Computed values

heavily Mn-doped Si3Ge (P-4m2) with 2.08% substitution on the Si sublattice (7.5×10²⁰ cm⁻³) (ordered alloy, periodic neutral dopants, site beside 2 Si and 2 Ge, undoped r2SCAN lattice, site symmetry mm2, no SOC) was studied in LAK on r2SCAN geometries (remark: not checked against measurements; another form is close in energy, and other methods may prefer it; its carriers are neither clearly free nor bound; the valence band edge is ill-defined), where its calculated centroid of the majority-spin Mn d-derived in-gap level, measured from the valence band maximum equals 0.39 eV, its calculated minimum energy of the spin-majority Mn d level in the band gap, measured from the valence band maximum equals 0.10 eV, its calculated upper band edge of the in-gap Mn d level (majority spin) above the VB edge equals 0.49 eV, its majority-spin in-gap Mn d level occupation equals 23 % and its Mn site-projected fraction of the majority-channel Mn d-like gap level equals 27 %.